Formula & Symmetry & Method & Remark & Net moment [μB per atom] \\
\hline
LiLa$_{2}$ScS$_{5}$ & No. 36 & PBE & - & 0.0 \\
Cs$_{2}$HgSe$_{2}$ & No. 55 & PBE & - & 0.0 \\
KB$_{2}$PO$_{6}$ & No. 1 & r2SCAN & - & 0.0 \\
YCuPb & No. 186 & r2SCAN & - & 0.0 \\
Ta$_{2}$VPt & No. 40 & PBEsol & the magnetic order is undecided & 0.1 \\
Na$_{3}$SbS$_{4}$ & No. 121 & PBE & - & 0.0 \\
Mn$_{3}$FeO$_{7}$(OH) & No. 8 & r2SCAN & - & 0.2 \\
LiMgN & No. 62 & PBE & - & 0.0 \\
Tl6ThI10 & C2/m, monoclinic & r2SCAN & - & 0.0 \\
RbLiBeCl4 & I-4 & PBE & - & 0.0 \\
ThZrO$_{4}$ & No. 115 & r2SCAN & - & 0.0 \\
La$_{2}$MgSi$_{2}$ & No. 127 & PBEsol & - & 0.0 \\
CeThO4 & P4/mmm & r2SCAN & - & 0.0 \\
Li$_{7}$Zn$_{5}$Sc$_{3}$S$_{13}$ & No. 156 & r2SCAN & - & 0.0 \\
LiGaGe & No. 216 & r2SCAN & - & 0.0 \\
CsZr$_{2}$O$_{3}$N & No. 2 & r2SCAN+rVV10 & - & 0.0 \\
Zr3FeSb5 & P63/mcm & r2SCAN & - & 0.0 \\
EuGa$_{2}$ & No. 65 & r2SCAN & - & 2.4 \\
WICl$_{2}$ & No. 40 & r2SCAN+U & - & 0.0 \\
Na$_{2}$Sn$_{2}$Sb & No. 2 & r2SCAN & - & 0.0 \\
Ti$_{4}$As$_{3}$ & No. 220 & PBE & - & 0.0 \\
Cs$_{2}$GdCl$_{5}$ & No. 63 & r2SCAN+rVV10 & the magnetic order is undecided & 0.0 \\
AlOF & No. 59 & rev-vdW-DF2 & - & 0.0 \\
4H-SrMnO3 & P63/mmc & r2SCAN+rVV10 & - & 0.0 \\
La$_{5}$Cu$_{4}$P$_{4}$O$_{4}$Cl$_{2}$ & No. 139 & r2SCAN & - & 0.0 \\
LiBeP & No. 216 & HSE06 & - & 0.0 \\
Na4PbO4 & P-1 & r2SCAN & - & 0.0 \\
N3Cl & Cmc21 & r2SCAN+D4 & - & 0.0 \\
ZrNI & P4/nmm & r2SCAN+rVV10 & - & 0.0 \\
Lu2MgSe4 & C2/m & r2SCAN+rVV10 & - & 0.0 \\
KBaRuO$_{4}$ & No. 129 & r2SCAN+rVV10 & - & 0.0 \\
Ni$_{3}$TaSe$_{4}$ & No. 215 & r2SCAN+rVV10 & - & 0.4 \\